Compound  Symmetry  System  Functional  Result
Ta4Hf4GeSi8As3SeS3  Cm, #8  -  DFT (r2SCAN)  G 95 GPa; Young modulus 232 GPa
NaBe6Sc4Si12O36  P6/m  (10-10) surface  DFT (r2SCAN)  surface energy 1.39 J m-2
Zn3WN4  Pmn21  (010) surface  DFT (r2SCAN)  VBM depth below vacuum 5.57 eV
Cu4O3  I4_1/amd, #141  (1 1 2) facet, on: cation  DFT (r2SCAN)  cation-site NH3 adsorption energy -1.71 eV